First-principles data

[HSE06 on r2SCAN geometries] a-InGaZnO4 obtained at a quenching rate of 3 K ps⁻¹, O atom (bonded to 2 In, 1 Ga and 1 Zn at 1.88 to 2.22 Å), no defects, quench #2 (remark: such values missed their lab check; a learned potential made the glass): ¹⁷O C_Q = 2.99 MHz